Simulation summary

HSE06 run on KZn2AlO4 (I-42m) finished: calculated band gap = 3.58 eV
r2SCAN run on KF2 (R-3m) finished: lowest optical phonon at the zone centre (negative if imaginary) = 61.62 cm⁻¹, mean electronic relative permittivity = 2.460, long-wavelength refractive index (mean over directions) = 1.569